First-principles data

With r²SCAN, we obtain for a two-dimensional (2D) nanosheet of WS2 (+1.6% in-plane biaxial strain) an EA of 4.28 eV.
Calculations on a two-dimensional (2D) nanosheet of In2Zn2O5 (with the lattice vectors of Cd2In2O5) with PBE yield an EA of 6.33 eV.
Calculations on a two-dimensional (2D) nanosheet of BiAsSe2Te (+1% in-plane biaxial strain) with HSE03 (remark: doubtful) yield an EA of 5.04 eV.
With r²SCAN, we obtain for a two-dimensional (2D) nanosheet of Sn2HfSSe5 an EA of 5.56 eV.
Calculations on a two-dimensional (2D) nanosheet of PbZnCl6 with PBEsol yield an EA of 6.15 eV.
Calculations on a two-dimensional (2D) nanosheet of ordered As2Se1.5S1.5 (uniaxial strain of +4% parallel to the shortest primitive vector, no Poisson relaxation) with PBE0@PBE (remark: doubtful) yield an EA of 2.98 eV.
Calculations on a two-dimensional (2D) nanosheet of ReTaS4 with PBE yield an EA of 4.34 eV.
Calculations on a two-dimensional (2D) nanosheet of SnSb2Te4 (+0.75% in-plane biaxial strain) with LDA yield an EA of 4.55 eV.
With PBE, we obtain for a sheet of ReMoS4 an EA of 4.34 eV.
Calculations on a two-dimensional (2D) nanosheet of ordered Bi2S1.5Te1.5 with LDA (remark: doubtful) yield an EA of 4.57 eV.
With vdW-DF, we obtain for a two-dimensional (2D) nanosheet of BiSnSbTe4 an EA of 4.32 eV.
With HSE06@PBE, we obtain for a two-dimensional (2D) nanosheet of ordered WS0.5Se1.5 (uniaxial strain of +3% in the sheet plane, transverse to the shortest primitive vector, no Poisson relaxation) (remark: doubtful) an EA of 3.44 eV.
With HSE06, we obtain for a two-dimensional (2D) nanosheet of VOBrI (with the lattice vectors of NbOBrI) an EA of 4.34 eV.
Calculations on a two-dimensional (2D) nanosheet of In6Se5S (+2% uniaxial strain along the shortest lattice vector) with PBE+D3(BJ) (remark: doubtful) yield an EA of 4.35 eV.
Calculations on a two-dimensional (2D) nanosheet of ZrSSe with HSEsol yield an EA of 5.07 eV.
Calculations on a two-dimensional (2D) nanosheet of MoSe2 (+0.5% in-plane biaxial strain) with PBE yield an EA of 3.94 eV.
Calculations on a two-dimensional (2D) nanosheet of ordered SnS1.25Se0.75 (+4.8% in-plane biaxial strain) with PW91 (remark: doubtful) yield an EA of 5.43 eV.
Calculations on a two-dimensional (2D) nanosheet of ReVSe2S2 with PW91 (remark: doubtful) yield an EA of 4.26 eV.
With PBEsol, we obtain for a two-dimensional (2D) nanosheet of ordered Zr0.5Ti0.5SnS4 an EA of 5.77 eV.
With r²SCAN, we obtain for a two-dimensional (2D) nanosheet of BiSbSe2Te (-1% in-plane biaxial strain) an EA of 4.58 eV.
With HSE06, we obtain for a two-dimensional (2D) nanosheet of SnSe an EA of 3.31 eV.
With PBE, we obtain for a two-dimensional (2D) nanosheet of ZnMg2Cl6 an EA of 3.22 eV.
Calculations on a two-dimensional (2D) nanosheet of Ge2MoCrTe6 (uniaxial strain of +0.5% in the sheet plane, transverse to the shortest primitive vector) with rVV10 yield an EA of 4.93 eV.
With PBE, we obtain for a sheet of W2MoS5Se (-1% uniaxial strain along a shortest lattice vector) (remark: doubtful) an EA of 3.98 eV.
With r²SCAN, we obtain for a two-dimensional (2D) nanosheet of GaTe an EA of 3.70 eV.
With PBE+D3, we obtain for a two-dimensional (2D) nanosheet of As an EA of 3.55 eV.
With PBE+D3(BJ), we obtain for a sheet of BiSbTe3 an EA of 4.29 eV.
Calculations on a two-dimensional (2D) nanosheet of GaAl2In3S6 with HSE06@PBE (remark: doubtful) yield an EA of 4.30 eV.
Calculations on a two-dimensional (2D) nanosheet of BN (-1.2% uniaxial strain along the shortest lattice vector) with LDA yield an EA of 1.42 eV.
Calculations on a two-dimensional (2D) nanosheet of ReVS4 (-1% in-plane biaxial strain) with PBEsol yield an EA of 4.31 eV.
With r²SCAN, we obtain for a two-dimensional (2D) nanosheet of ZrPbBr6 (+3% in-plane biaxial strain) an EA of 4.28 eV.
Calculations on a two-dimensional (2D) nanosheet of ordered W0.5Mo0.5Se2 with PBEsol yield an EA of 5.02 eV.